Calculations on GeBi2Se2Te2 (I-4m2) with TPSS (remark: doubtful: it includes the strain energy of another functional's geometry) yield a ΔH_f of -0.14 eV per atom.

Calculations on IrCo2Ni (P3m1) with PBE yield a magnetic moment of 1.07 μB/atom.